First-principles data

HSE06 run on Cu3Au-type Cu3Pt (remark: not checked against measurements) finished: Sharvin conductance per unit area through the (001) plane = 0.744 ×10¹⁵ S/m², Sharvin conductance per unit area through the (110) plane = 0.807 ×10¹⁵ S/m², Sharvin conductance per unit area through the (111) plane = 0.835 ×10¹⁵ S/m², average Sharvin conductance per unit area over all plane orientations = 0.791 ×10¹⁵ S/m²
r2SCAN + SOC run on AgPd2Ca2 (Immm), r2SCAN-optimized geometry with lattice parameters a < b < c finished: Sharvin conductance per unit area through the (111) plane = 0.456 ×10¹⁵ S/m²
r2SCAN run on Ni2LuSi2 (I4/mmm), structure optimized with r2SCAN finished: Sharvin conductance per unit area through the (001) plane = 0.880 ×10¹⁵ S/m², Sharvin conductance per unit area through the (100) plane = 0.701 ×10¹⁵ S/m², Sharvin conductance per unit area through the (110) plane = 0.666 ×10¹⁵ S/m², Sharvin conductance per unit area through the (101) plane = 0.745 ×10¹⁵ S/m², Sharvin conductance per unit area through the (111) plane = 0.696 ×10¹⁵ S/m²
TASK run on Ga (Cmcm) (remark: not checked against measurements; the lattice has imaginary phonons at 295 K in one or more functionals) finished: Sharvin conductance per unit area through the (111) plane = 1.05 ×10¹⁵ S/m², average Sharvin conductance per unit area over all plane orientations = 1.02 ×10¹⁵ S/m²
r2SCAN run on Lu7Te (Cmcm), r2SCAN-optimized geometry with lattice parameters a < b < c (remark: a lower, magnetic state may exist) finished: Sharvin conductance per unit area through the (111) plane = 0.415 ×10¹⁵ S/m²
PBEsol run on C49 HfSi2 (Cmcm) (remark: not checked against measurements) finished: Sharvin conductance per unit area through the (111) plane = 0.368 ×10¹⁵ S/m², average Sharvin conductance per unit area over all plane orientations = 0.331 ×10¹⁵ S/m²
LAK run on Pd2B (Pnnm) (remark: not checked against measurements) finished: Sharvin conductance per unit area through the (111) plane = 0.548 ×10¹⁵ S/m², average Sharvin conductance per unit area over all plane orientations = 0.620 ×10¹⁵ S/m²
PBEsol run on 211 MAX phase AlNb2C, structure optimized with r2SCAN finished: Sharvin conductance per unit area through the (0001) plane = 0.275 ×10¹⁵ S/m², Sharvin conductance per unit area through the (10-10) plane = 0.665 ×10¹⁵ S/m², Sharvin conductance per unit area through the (11-20) plane = 0.670 ×10¹⁵ S/m², Sharvin conductance per unit area through the (10-11) plane = 0.657 ×10¹⁵ S/m²